DFT-PBEsol gives the band of the O-H stretch of weakly hydrogen-bonded OH bonded to Si (the lower in wavenumber of 2 such; 4 modes per cell) at the reacting site after the step O-SiMe3* + BCl3 → O-BCl2* + SiMe3Cl (earlier: SiMe3(NMe2) binds at O-H and loses NMe2 as HNMe2) on (101) surface of α-cristobalite SiO$_2$ with 4.9 Q³ silanols/nm² (1.6 nm² cell) (remark: not checked against measurements; the product may have lower forms) an infrared intensity I$_⊥$ (per cell, field perpendicular to the surface plane) of 130 km/mol.